cubic antiperovskite Ca3OPb by PBEsol (remark: without LO-TO splitting) -> highest optical phonon frequency at Γ 287 1/cm
rutile GeO2, (110) in-plane biaxial strain of +2.25% by rigid-ion Morse (force field) -> min. optical phonon freq. at Γ (imag. as negative) 193.6 1/cm
delta-MoN (space group P6_3mc), +2% equibiaxial strain in (0001), other strain components zero by PBE -> average of the two in-plane principal stresses (tension taken as positive) 12.82 GPa
CrTi3ZrN5 (space group I4mm), -0.8% biaxial strain in the (001) plane by PBEsol -> a-axis length 3.008 Å, c-axis length 21.31 Å, mass density 6.146 g/cm³, mean nearest-neighbour (NN) spacing 2.057 Å, shortest center-to-vertex distance in the Ti coordination polyhedron 2.002 Å, longest Ti bond length in the first coordination shell 2.272 Å
orthorhombic MoSi8Ti3 (space group Amm2) by r2SCAN -> E_f -0.43 eV/atom
tetragonal GeO4Zr (space group I-4m2) by rigid-ion Morse (force field) (remark: doubtful: it relaxed to a cell whose proportions differ from the given one's by over 8%) -> min. optical phonon freq. at Γ (imag. as negative) 162.7 1/cm
AlBP2, 2D slab by PBEsol -> mean nearest-neighbour (NN) spacing 1.963 Å, z_max − z_min of the atomic positions 0.000 Å, a-axis length 3.478 Å, lattice parameter b 6.321 Å, P-site bond distance averaged over the first neighbor shell 1.910 Å
rhombohedral N2SiZn (space group R3m), (0001) in-plane biaxial strain of +0.8% by HSE06@PBE -> calculated bandgap 2.11 eV